Formula & Symmetry & Functional & ρλ product along the least favorable axis [×10⁻¹⁶ Ω m²] \\
\hline
BiSbSc$_4$Se$_2$ & P2/m, #10 & r2SCAN meta-GGA & 23.2 \\